First-principles data

| Crystal | System | Method | Remark | Passivation reaction energy (negative if exothermic) exchanging atoms with N2 molecules and O2 molecules (Fermi level at mid-gap of bixbyite In2O3) [eV] |
|---|---|---|---|---|
| O vacancy with 2 N in place of 2 O beside it near the interface of amorphous Al2O3 on bixbyite In2O3(001) | z = 0.1 Å into amorphous Al₂O₃, with z = 0 at interface 1 | DFT (r2SCAN) | one site in one model; a nearby site is lower; a lower state of another sort isn't counted; a lower structure may be missing; includes a wider rearrangement of the stack; not checked against measurements | 8.47 |